Calculated properties

shorted FeCAP made of (001)-oriented Pca21 HfO₂ and Mo(110) electrodes, 8 cation planes thick, bcc Mo strained to fit the film, abrupt single-domain model, polarization counted from cubic fluorite, with 1/2 O added and 1/2 H added for each outermost cation at its top interface, polarized toward the top interface, planes counted from the interface that the polarization points away from by r2SCAN+rVV10 (remark: not checked against measurements) → out-of-plane polar displacement of cations relative to anions in cation layer 2 0.27 Å, out-of-plane polar displacement of cations relative to anions in cation layer 3 0.28 Å, out-of-plane polar displacement of cations relative to anions in cation layer 4 0.28 Å, out-of-plane polar displacement of cations relative to anions in cation layer 5 0.28 Å, out-of-plane polar displacement of cations relative to anions in cation layer 6 0.28 Å, out-of-plane polar displacement of cations relative to anions in cation layer 7 0.29 Å
shorted capacitor of polar (Pca21) Hf0.5Zr0.5O2 (001) on Ti-ended TiN(111) and under Ir(111), 8 cation planes thick, ordered alloy, rock-salt TiN and fcc Ir strained to fit the film, abrupt single-domain model, polarization counted from cubic fluorite, polarized toward the top interface, planes counted from the interface that the polarization points away from by r2SCAN+rVV10 (remark: not checked against measurements; the top electrode is strained by up to 6.9%) → out-of-plane polar displacement of cations relative to anions in cation layer 2 0.34 Å, out-of-plane polar displacement of cations relative to anions in cation layer 3 0.35 Å, out-of-plane polar displacement of cations relative to anions in cation layer 4 0.36 Å, out-of-plane polar displacement of cations relative to anions in cation layer 5 0.37 Å, out-of-plane polar displacement of cations relative to anions in cation layer 6 0.37 Å, out-of-plane polar displacement of cations relative to anions in cation layer 7 0.38 Å
a shorted capacitor of polar (Pca21) Hf0.5Zr0.5O2 (001) between O-ended RuO2(100) electrodes, 8 cation planes thick, ordered alloy, rutile RuO2 strained to fit the film, abrupt single-domain model, polarization counted from cubic fluorite, with 1 O added for each outermost cation at its top interface, polarized toward the top interface, planes counted from the interface that the polarization points away from by r2SCAN+rVV10 (remark: not checked against measurements) → out-of-plane polar displacement of cations relative to anions in cation layer 2 0.33 Å, out-of-plane polar displacement of cations relative to anions in cation layer 3 0.35 Å, out-of-plane polar displacement of cations relative to anions in cation layer 4 0.35 Å, out-of-plane polar displacement of cations relative to anions in cation layer 5 0.36 Å, out-of-plane polar displacement of cations relative to anions in cation layer 6 0.38 Å, out-of-plane polar displacement of cations relative to anions in cation layer 7 0.39 Å